Calculated properties

B3LYP-D4/C-PCM predicts that the second intermediate in the aqueous cleavage of the Si-P bond of SiH2(OH)-PH2 (a cluster model of phosphorus-doped silicon) by F⁻ with NH4⁺ (3 further explicit waters, etchant at 1 mol/L, its parts already together, associative path; at this point: with the bond broken and a new group on the center) has a length of the Si–P bond to the leaving group of 4.150 Å, a silicon–fluorine distance in the new bond of 1.630 Å and a new bond–leaving group bond angle of 103 deg.